DFT results

Task: estimate the GFN1-xTB (tight binding) result for GaP (+2.4% (001) biaxial strain, out-of-plane dimension fixed).
Answer: lowest zone-centre optic mode frequency (negative when imaginary) 274.5 cm⁻¹

Task: estimate the PET-OMAD-S (machine-learned potential) result for wurtzite MgO.
Answer: lowest zone-centre optic mode frequency (negative when imaginary) 185.4 cm⁻¹